Formula & Symmetry & Functional & Result \\
\hline
ZnCl2 & #152 & r2SCAN+rVV10, for one domain at 0 K & size of the longitudinal piezoelectric coefficient d along c 0.0 pC/N \\
NaSrCoH6 & #216 & r2SCAN, for one domain at 0 K & size of the longitudinal piezoelectric coefficient d along c 0.0 pC/N \\
LiAl2Se3I & #8 & r2SCAN+rVV10, for one domain at 0 K & size of the longitudinal piezoelectric coefficient d along c 1.0 pC/N \\
Na3Sb(AsF6)2F6 & #148 & a symmetry test for piezoelectricity & size of the longitudinal piezoelectric coefficient d along c 0.0 pC/N; largest coupling of a longitudinal thickness vibration 0.0 %; largest longitudinal piezoelectric strain coefficient 0.0 pC/N; largest longitudinal piezoelectric stress coefficient 0.00 C/m²; largest transverse coefficient e31,f of a clamped film 0.00 C/m²; largest longitudinal piezoelectric voltage coefficient 0 mV m/N \\
Na2CuSbCl6 & #146 & r2SCAN+rVV10, for one domain at 0 K & size of the longitudinal piezoelectric coefficient d along c 16.3 pC/N \\
Li8GeO6 & #185 & r2SCAN, for one domain at 0 K & size of the longitudinal piezoelectric coefficient d along c 1.0 pC/N \\
La3O2NSe & #160 & r2SCAN, for one domain at 0 K & size of the longitudinal piezoelectric coefficient d along c 1.5 pC/N \\
Zn2MoO4F2 & #5 & r2SCAN+rVV10, for one domain at 0 K & size of the longitudinal piezoelectric coefficient d along c 0.0 pC/N \\
Hf3GeO8 & #121 & PBEsol, for one domain at 0 K & size of the longitudinal piezoelectric coefficient d along c 0.0 pC/N \\
LiInS2 & Pna21 & r2SCAN, for one domain at 0 K & size of the longitudinal piezoelectric coefficient d along c 7.8 pC/N \\
LaThTaO6 & #190 & r2SCAN, for one domain at 0 K & size of the longitudinal piezoelectric coefficient d along c 0.0 pC/N \\
TaO(PO4) & #40 & r2SCAN, for one domain at 0 K & size of the longitudinal piezoelectric coefficient d along c 26.5 pC/N \\
NaLi2BrCl2 & Cmc21 & r2SCAN, for one domain at 0 K & size of the longitudinal piezoelectric coefficient d along c 38.8 pC/N \\
ZnBeCl4 & #82 & r2SCAN, for one domain at 0 K & size of the longitudinal piezoelectric coefficient d along c 0.0 pC/N \\
BaNdO(BO3) & #189 & r2SCAN, for one domain at 0 K & size of the longitudinal piezoelectric coefficient d along c 0.0 pC/N \\
BiMg2VO6 & #63 & a symmetry test for piezoelectricity & size of the longitudinal piezoelectric coefficient d along c 0.0 pC/N; largest coupling of a longitudinal thickness vibration 0.0 %; largest longitudinal piezoelectric strain coefficient 0.0 pC/N; largest longitudinal piezoelectric stress coefficient 0.00 C/m²; largest transverse coefficient e31,f of a clamped film 0.00 C/m²; largest longitudinal piezoelectric voltage coefficient 0 mV m/N \\